DFT results

When the (010) face of MoTa₃As₃P [Cm, monoclinic] (5.0 Å thick layer) is calculated with HSE06 hybrid DFT (remark: doubtful: it includes the strain energy of another functional's geometry), the specific surface energy is 2.5 J m⁻².